Calculated properties

[LAK on r2SCAN geometries] amorphous indium gallium zinc oxide with an atomic ratio of In:Ga:Zn = 3:1:1, O atom (bonded to 3 In and 1 Zn; 3.12 Å from the defect) (the lower in coupling of 2 such) at an O vacancy holding one H (charge -1; as H on metal; the missing O was bonded to 2 In and 2 Zn; nearest metals Zn at 1.8 Å, Zn at 1.9 Å, In at 2.1 Å, In at 2.6 Å and Zn at 3.7 Å) (remark: such values missed their lab check; a learned potential made the glass; it may ionize in a larger cell; metals trap two of the electrons, and in HSE06 such forms are almost never as stable as charge +1): ¹⁷O quadrupolar coupling constant C_Q = -0.94 MHz